formula  system  method  remark  result
a bilayer of PtSSe (Se-Pt-S from the bottom) on HfS2 midway between AbC AcB and AbC BaC stacking  sites lettered from the bottom, anions in capitals, strained to a common lattice  DFT-LDA  not checked against measurements  stacking energy with respect to AbC AcB 24.97 meV per unit cell; spacing of the atomic planes bounding the van der Waals gap 3.030 Å; Δφ (electrostatic potential in vacuum, above minus below) -667.3 mV
an antiparallel bilayer of MgCl2 on SnS2 midway between AbC AcB and AbC BaC stacking  sites lettered from the bottom, anions in capitals, strained to a common lattice  r2SCAN+rVV10  not checked against measurements  stacking energy with respect to AbC AcB 11.30 meV per unit cell; spacing of the atomic planes bounding the van der Waals gap 3.251 Å; Δφ (electrostatic potential in vacuum, above minus below) 75.1 mV
ZrSSe/ZrSe2 heterobilayer (ZrSSe on top, S-Zr-Se from the bottom) with the top layer slid 7/12 of the long cell diagonal from AbC CbA stacking  upper-case anion and lower-case cation sites, lettered from below, strained to a common lattice, AbC AcB located at 1/3  r2SCAN+rVV10  not checked against measurements  stacking energy with respect to AbC AcB 6.80 meV per unit cell; spacing of the atomic planes bounding the van der Waals gap 3.167 Å; Δφ (electrostatic potential in vacuum, above minus below) -100.6 mV
heterobilayer of ZrSSe over PtSe2, stacked AbC BaC, with atomic planes Se, Zr, S from the bottom up in the upper layer  stacking sequence read from the bottom up, capital letters denote anions, lattice-matched by strain  DFT-LDA  not checked against measurements  stacking energy with respect to AbC AcB -24.13 meV per unit cell; spacing of the atomic planes bounding the van der Waals gap 2.831 Å; Δφ (electrostatic potential in vacuum, above minus below) 8.4 mV; interlayer shear mode of rigid layers 18.8 cm^-1; out-of-plane rigid-layer mode frequency 36.2 cm^-1